Calculated properties

## Ca2PI (space group R-3m), Se substituting for I, 25% Se
PBEsol results
remark: doubtful
net spin moment of the cell: 0.407 μB
largest spin moment on one atom: 0.078 μB

## monoclinic GaAlO₃, Pb dopant on a Ga site, 25% Pb
r²SCAN results
net spin moment of the cell: 0.975 μB
largest spin moment on one atom: 0.191 μB

## tetragonal Ba₂HfZrO₆ (space group P4/mmm, tetragonal), F dopant on an O site (next to 2 Zr), 1 in 18
PBEsol results
remark: doubtful
net spin moment of the cell: 0.213 μB
largest spin moment on one atom: 0.035 μB

## orthorhombic antimony selenide iodide (space group Pnma, orthorhombic), neutral Se antisite on the I site, 24-atom cell
r2SCAN+rVV10 results
net spin moment of the cell: 1 μB
largest spin moment on one atom: 0.310 μB

## tetragonal CdMg₄O₅ (space group I-4m2, tetragonal), N dopant on an O site (site 3 of 3), 10% N
r²SCAN results
net spin moment of the cell: 1.001 μB
largest spin moment on one atom: 0.548 μB

## orthorhombic HfSnO₄ (space group Cmmm, orthorhombic), N dopant on an O site (next to 2 Hf and 1 Sn), under -0.8% of biaxial strain in the (010) plane ({110} on the underlying tetragonal axes), 12.5% N
mBJ results
net spin moment of the cell: 1 μB
largest spin moment on one atom: 0.593 μB

## Bi₂InSbTe₆, neutral Bi vacancy (site 2 of 2) in a sheet, 20-atom cell
PW91 results
remark: doubtful: the moment doesn't fit the electron count, so bands are partly filled on this k-mesh
net spin moment of the cell: 0.699 μB
largest spin moment on one atom: 0.075 μB

## WSSe, Bi substituting for Se in a sheet, 14.3% Bi
PBEsol results
net spin moment of the cell: 1 μB
largest spin moment on one atom: 0.109 μB

## trigonal InAlP₂ (space group P3m1, trigonal), neutral In vacancy (site 1 of 2), 32-atom cell
r²SCAN results
remark: doubtful
net spin moment of the cell: 1.063 μB

## InGaSSe (space group R3m), I substituting for S (next to 3 In), 1 in 8
r2SCAN+D3(BJ) results
remark: doubtful
net spin moment of the cell: 0.918 μB

## orthorhombic W₃MoSe₆Te₂ (space group Pmm2, orthorhombic), P dopant on a Se site (site 3 of 3), 1 in 12
LDA results
remark: doubtful
net spin moment of the cell: 0.250 μB
largest spin moment on one atom: 0.052 μB

## tetragonal AlGaP₂ (space group P-4m2, tetragonal), Fe dopant on an Al site, 25% Fe
TASK results
remark: doubtful: the moment doesn't fit the electron count, so bands are partly filled on this k-mesh
net spin moment of the cell: 4.505 μB
largest spin moment on one atom: 3.236 μB

## BaSnF4 (space group P4/nmm), Bi substituting for Sn, 1 in 4
LDA results
remark: doubtful
net spin moment of the cell: 0.333 μB
largest spin moment on one atom: 0.093 μB

## GeSi2O6 (space group C2), Al substituting for Si, 25% Al
r²SCAN results
net spin moment of the cell: 1 μB
largest spin moment on one atom: 0.238 μB

## orthorhombic Sc₃InN₄ (space group Pmmm, orthorhombic), neutral Li in an interstitial position, 32-atom cell
SCAN results
remark: doubtful
net spin moment of the cell: 0.001 μB
largest spin moment on one atom: 0.000 μB

## tetragonal SiC₇ (space group P-42m, tetragonal), neutral H in an interstitial position, under +0.8% of biaxial strain in the (001) plane, 32-atom cell
PBE results
net spin moment of the cell: 1 μB
largest spin moment on one atom: 0.207 μB

## Pb2HfTiO6 (space group Pmm2), Cl substituting for O (next to 1 Hf and 1 Ti), 8.33% Cl
PBE results
remark: doubtful: the moment doesn't fit the electron count, so bands are partly filled on this k-mesh
net spin moment of the cell: 0.863 μB
largest spin moment on one atom: 0.600 μB

## triclinic GeSiN₂O (space group P1, triclinic), Sb dopant on a Ge site, 1 in 7
PBEsol+D3(BJ) results
net spin moment of the cell: 1 μB
largest spin moment on one atom: 0.218 μB

## rhombohedral Al₅PAs₄ (space group R3m, rhombohedral), neutral As vacancy (site 1 of 4), 40-atom cell
PBEsol results
remark: doubtful: the moment doesn't fit the electron count, so bands are partly filled on this k-mesh
net spin moment of the cell: 0.778 μB
largest spin moment on one atom: 0.051 μB

## monoclinic InAl₅N₆ (space group Cm, monoclinic), neutral N vacancy (site 3 of 6), 36-atom cell
PBEsol results
remark: doubtful: the moment doesn't fit the electron count, so bands are partly filled on this k-mesh
net spin moment of the cell: 0.776 μB
largest spin moment on one atom: 0.055 μB

## orthorhombic CdZnSnO₄ (space group Imma, orthorhombic), neutral Cd antisite on the Sn site, 28-atom cell
revTPSS results
remark: doubtful: the moment doesn't fit the electron count, so bands are partly filled on this k-mesh
net spin moment of the cell: 0.807 μB
largest spin moment on one atom: 0.110 μB

## tetragonal caesium tetrachloropalladate(II) (space group P4/mmm, tetragonal), neutral Cl vacancy, 28-atom cell
BLYP results
net spin moment of the cell: 1 μB
largest spin moment on one atom: 0.677 μB

## β-trisilicon tetranitride (space group P6₃/m, hexagonal), C dopant on a N site (site 1 of 2), 1 in 16
SCAN results
net spin moment of the cell: 1 μB
largest spin moment on one atom: 0.392 μB

## orthorhombic CrVO4 (space group Cmcm), Mo substituting for V, 25% Mo
PBEsol+U results
net spin moment of the cell: 13 μB
largest spin moment on one atom: 3.034 μB

## monoclinic Na₂Cu₂TeO₆ (space group C2/m, monoclinic), neutral Te antisite on the Cu site, 33-atom cell
PBE results
remark: doubtful: the moment doesn't fit the electron count, so bands are partly filled on this k-mesh
net spin moment of the cell: 0.603 μB
largest spin moment on one atom: 0.503 μB

## cubic BaSrZrTiO₆ (space group F-43m, cubic), Ga dopant on a Zr site, 1 in 4
mBJ results
remark: doubtful
net spin moment of the cell: 0.358 μB
largest spin moment on one atom: 0.046 μB

## cubic aluminium trifluoride, Zn dopant on an Al site, 11.1% Zn
PBE results
net spin moment of the cell: 1 μB
largest spin moment on one atom: 0.180 μB

## rhombohedral MgZnSe₂ (space group R3m, rhombohedral), Ga dopant on a Mg site, 1 in 7
PBE results
net spin moment of the cell: 0.924 μB
largest spin moment on one atom: 0.223 μB

## InSb (space group P3m1), Pb substituting for In, 1 in 18
PBEsol results
remark: doubtful
net spin moment of the cell: 0.230 μB
largest spin moment on one atom: 0.020 μB

## B2 CoFe (space group Pm-3m, cubic), neutral Co vacancy, 32-atom cell
PW91 results
net spin moment of the cell: 69.44 μB
largest spin moment on one atom: 2.733 μB

## AlBN2 (space group Pmc21), Cd substituting for Al, 1 in 8
r²SCAN results
net spin moment of the cell: 1 μB
largest spin moment on one atom: 0.188 μB

## rhombohedral GeSi₅N₈ (space group R-3m, rhombohedral), neutral native N interstitial, 28-atom cell
PBEsol results
net spin moment of the cell: 1 μB
largest spin moment on one atom: 0.285 μB